Simulation summary

compound & symmetry & system & functional & remark & result \\
\hline
LiSbO3 & R-3 & -3% biaxial strain in the (11-20) plane & PBE & doubtful & reciprocal of the direction-averaged inverse hole effective mass 3.523 m0 \\
titanium molybdenum nitride TiMoN & I$\bar{4}$m2 & -1.6% biaxial strain in the (001) plane & LDA & - & D(E) averaged from about 0.2 eV below to about 0.2 eV above E$_F$ 0.501 states/eV per atom \\
Al$_2$Cu$_3$ intermetallic & R$\bar{3}$m & - & revTPSS & - & D(E) averaged from about 0.2 eV below to about 0.2 eV above E$_F$ 0.292 states/eV per atom \\
cubic perovskite PbZrO$_3$ & - & - & PET-OMAD-S (machine-learned potential) & without LO-TO splitting & maximum zone-center phonon frequency (no LO-TO splitting) 535 1/cm \\
SbNbO$_4$ & Cmmm & at 4 GPa & PBEsol & - & d$_{max}$ from Nb to its first coordination shell 2.036 angstrom; relative volume change -2.482 % \\
TiSi$_2$O$_6$ & C222 & at 4 GPa & PBEsol & - & theoretical bandgap 4.2 eV \\
gallium aluminum oxide GaAl$_3$O$_6$ & R3 & +1.5% biaxial strain in the (11-20) plane & PBEsol & doubtful & reciprocal of the direction-averaged inverse hole effective mass 1.681 m0 \\
tin silicide SnSi$_2$ & P6/mmm & - & LDA & - & D(E) averaged from about 0.2 eV below to about 0.2 eV above E$_F$ 0.553 states/eV per atom; mean Fermi speed 10.93 10⁵ m/s \\
Ga2Al3NP4 & Cm & -1% biaxial strain in the (100) plane & PET-OMAD-S (machine-learned potential) & - & energy difference ΔE with respect to the unstrained lattice 2.124 meV/atom; avg. in-plane stress (+ = tension) -1.870 GPa \\
Sn2Pb5Si & P3m1 & - & r²SCAN & - & density 7.276 g/cm^3; avg. NN distance r$_{NN}$ 2.831 angstrom; unit cell dimension a 4.694 angstrom; cell length c 15.56 angstrom; average distance from the Pb site to its 4 nearest neighbors 2.927 angstrom \\
K2Ni3ZrF12 & R-3m & - & r²SCAN & - & magnetic moment per atom 0.1 Bohr magnetons per atom \\
Ge4SSe2Te & Pm & +2% biaxial strain in the (001) plane, other dimensions held & HSE06@PBE & - & theoretical minimum direct band gap 1.279 eV \\
GaAlSb2 & P-4m2 & - & LDA & - & isotropic shear modulus μ (Hill approximation) 31.73 GPa; VRH Young's modulus 80.02 GPa; c$_{11}$ 104.0 GPa; c$_{12}$ 22.36 GPa; c$_{13}$ 41.04 GPa \\
K$_4$ZnAsP & R3m & +1.5% uniaxial strain along [11-20] & PBEsol & doubtful & reciprocal of the direction-averaged inverse hole effective mass 2.190 m0 \\
CuI & P4/nmm & -1% uniaxial strain along [110] & r2SCAN+rVV10 & - & energy difference ΔE with respect to the unstrained lattice -0.046 meV/atom; uniaxial stress (tension positive) 0.056 GPa \\
lead zirconium ruthenium oxide Pb$_2$ZrRuO$_6$ & Fm$\bar{3}$m & at 8 GPa & r²SCAN & - & magnetic moment per atom 0.2 Bohr magnetons per atom \\
lanthanum cerium hydride LaCeH$_6$ & R$\bar{3}$m & -3.6% biaxial strain in the (11-20) plane & PBEsol & - & V/N 10 Å³ per atom \\
strontium platinum arsenide SrPtAs & P6$_3$/mmc & -3.6% uniaxial strain along [1-100], other dimensions held & PBE & - & D(E) averaged from about 0.2 eV below to about 0.2 eV above E$_F$ 0.578 states/eV per atom; energy difference ΔE with respect to the unstrained lattice 16.02 meV/atom; uniaxial stress (tension positive) -6.068 GPa \\
PtPdSi4 & R-3m & - & PBE & - & V/N 16 Å³ per atom \\
gallium indium nitride GaInN$_2$ & P$\bar{4}$m2 & - & PET-OMat-S (machine-learned potential) & - & E$_f$ -0.2 eV atom⁻¹ \\
magnesium indium aluminum oxide MgInAlO$_4$ & R3m & -1.2% uniaxial strain along [0001] & PBEsol & - & unit cell dimension a 3.297 angstrom; cell length c 24.87 angstrom; density 4.896 g/cm^3; avg. NN distance r$_{NN}$ 1.937 angstrom; shortest O–neighbor distance in the first coordination shell 1.843 angstrom; d$_{max}$ from O to its first coordination shell 2.175 angstrom \\
matlockite-type PbFBr & - & - & PBEsol & without LO-TO splitting & maximum zone-center phonon frequency (no LO-TO splitting) 263 1/cm \\
tin hafnium oxide SnHfO$_3$ & R$\bar{3}$ & +3% biaxial strain in the (0001) plane, other dimensions held & LDA & - & CBM effective mass 0.91 m0 \\
GeSn$_3$C$_4$ & R3m & at 15 GPa & PBE & - & V/N 14 Å³ per atom \\
copper gallium tungsten oxide CuGaW$_2$O$_8$ & P2 & -3% biaxial strain in the (001) plane & PBEsol & - & V/N 10 Å³ per atom \\
TaWCo$_6$ intermetallic & P$\bar{6}$m2 & no spin & PBE & - & D(E) averaged from about 0.2 eV below to about 0.2 eV above E$_F$ 0.999 states/eV per atom; relative energy (reference: run with ferromagnetic initial moments) 0.09 meV per Co atom \\
GaTaO4 & P3121 & - & MACE-MPA-0 (machine-learned potential) & - & E$_f$ -2.5 eV atom⁻¹ \\
hafnium niobium oxide Hf$_2$NbO$_6$ & P$\bar{3}$m1 & -1.5% biaxial strain in the (0001) plane & r²SCAN & - & D(E) averaged from about 0.2 eV below to about 0.2 eV above E$_F$ 0.610 states/eV per atom; energy difference ΔE with respect to the unstrained lattice 4.441 meV/atom; avg. in-plane stress (+ = tension) -4.875 GPa \\
calcium lanthanum copper germanide CaLaCu$_4$Ge$_4$ & C2/m & - & PET-OMAD-S (machine-learned potential) & - & E$_f$ -0.5 eV atom⁻¹ \\
calcium niobium tungsten oxide Ca$_2$NbWO$_6$ & P4/m & at 8 GPa & PBE & - & D(E) averaged from about 0.2 eV below to about 0.2 eV above E$_F$ 0.292 states/eV per atom \\
Y$_3$ScMg$_4$ intermetallic & Im$\bar{3}$m & - & PET-OMat-S (machine-learned potential) & - & compression modulus 42 GPa \\
V$_2$W$_2$SSe$_7$ & P3m1 & on the lattice of Nb2W2SSe7 & r2SCAN+D3(BJ)-ATM & - & magnetic moment per atom 0.2 Bohr magnetons per atom \\